Al(CH3)2Cl adsorbed on the Mo (321) facet; rev-vdW-DF2 (remark: this method missed its lab check; some starts fell apart, so it may be short-lived); E_ads (negative if bound) -2.74 eV; energy of formation from Al(s), CH4(g), HCl(g) and H2(g) -2.60 eV
CO on the Si(100)-(2×1):F surface, one F on every dimer atom, molecular adsorption, coverage 0.85 nm⁻²; r2SCAN+rVV10 (remark: not checked against measurements; at best metastable, as a reacted form is lower in r2SCAN+rVV10); adsorption energy E_ads (negative = exothermic) -0.26 eV
AlCl3 adsorbed on H-terminated diamond(111) (one H per surface C), molecular adsorption, coverage 1.14 nm⁻²; r2SCAN+rVV10 (remark: not checked against measurements; counts from the monomer, though the vapour can be largely dimers); adsorption energy E_ads (negative = exothermic) -0.47 eV
(1,3-cyclohexadiene)(methylcyclopentadienyl)iridium adsorbed on hydroxylated α-Al2O3(0001), with 15.3 bridging OH per nm², molecular adsorption, coverage 0.73 nm⁻²; ωB97M-V//r2SCAN+rVV10 (remark: not checked against measurements); adsorption energy E_ads (negative = exothermic) -0.98 eV